Computed values

amorphous InGaZnO4 with a low mass density of 5.53 g cm⁻³, Ga atom (bonded to 5 O; 2.63 Å from the defect) at interstitial H (charge +1; as a hydroxyl; nearest metals In at 2.6 Å, Ga at 2.6 Å, In at 3.0 Å, Ga at 3.0 Å and Zn at 3.5 Å) / r²SCAN (remark: not checked against measurements; a learned potential made the glass; includes a lasting rearrangement of the glass; without the cell's charged background, about 0.2 eV higher per unit of positive charge; with the core hole its sign may differ) / initial-state ΔBE(Ga 1s) vs. the Ga mean in the defect-free film -0.35 eV / initial-state Ga 1s core-level binding energy shift relative to the same atom in the defect-free structure 0.01 eV